Simulation summary

Calculations on Ag6TaVS8 (P-4m2) with r2SCAN+rVV10 yield a ∂E_g/∂p of 32.3 meV/GPa, a calculated derivative of the band gap with respect to ln V of -0.86 eV and a bulk modulus of 26.5 GPa.

With r²SCAN, we obtain for NiPdZn2 (P4/mmm) a ΔE_f of -0.4 eV/atom.

With r²SCAN, we obtain for CaMg₂ (I4/mmm) a plasma frequency of 5.64 eV, an RMS Fermi velocity of 8.57 ×10⁵ m/s, a resistivity–mean free path product (ρλ) of 13.7 ×10⁻¹⁶ Ω m², a lowest plasma frequency ω_p of 5.59 eV, a maximum plasma frequency of 5.74 eV and a ρ_0λ along the best axis of 12.4 ×10⁻¹⁶ Ω m².

With r²SCAN, we obtain for Ba4SrAu4 (C2/m) a 5d-projected local density of states at the Fermi level per eV per barium atom of 0.79, a 4d-projected local density of states at the Fermi level per eV per strontium atom of 0.51 and a 5d-projected local density of states at the Fermi level per eV per gold atom of 0.023.